First-principles data

HSE06 gives K2LiTiAs2 in Ibam, orthorhombic a highest Ti on-site moment magnitude within atom-centered spheres of 0.86 μB. r2SCAN predicts that K2Os3O5Cl7 in C2/c, monoclinic has a formation energy of -1.24 eV atom⁻¹. r2SCAN predicts that Sr2PdCuAl4 in Amm2 has a Re(ε) at 633 nm of -2.8 and an ε2 at 633 nm of 10. r2SCAN predicts that Ni7SbAs2 in I4/mmm has a number of electrons in occupied 4s states per As atom of 1.6, an arsenic 4s band centre (filled states only, Fermi level at zero) of -12.93 eV, a number of electrons in occupied 4p states per As atom of 3.9 and an arsenic 4p band centre (filled states only, Fermi level at zero) of -5.37 eV. r2SCAN gives ordered Na1.5Li0.5TiF6 in P-421c, tetragonal a non-SOC r2SCAN band gap of 5.54 eV. r2SCAN predicts that CaAu2Ge2 in I4/mmm, tetragonal has a magnitude of the Ge quadrupole coupling constant of 9.08 MHz and a max. NQR freq. (Ge) of 1.51 MHz. r2SCAN predicts that sarrabusite (Pb5Cu(SeO3)4Cl4) has a Bader partial charge averaged over Pb sites of 1.47 e, a Bader partial charge averaged over Cu sites of 1.23 e, a Bader partial charge averaged over Se sites of 2.04 e, a Bader partial charge averaged over Cl sites of -0.72 e and a Bader partial charge averaged over O sites of -1.15 e. r2SCAN gives Ti6FeS2 in P-62m a Re(ε) at 633 nm of -1.5 and an ε2 at 633 nm of 27.